First-principles data

With DFT (PBEsol), we obtain for MgLiAsO₄ (space group #82) an elastic constant C33 of 61.04 GPa, an elastic constant C44 of 30.86 GPa, a Poisson's ratio (Hill average) of 0.329, a longitudinal speed of sound in a polycrystal of 5.124 km/s, a transverse speed of sound in a polycrystal of 2.588 km/s and an elastic Debye temperature of 365.8 K.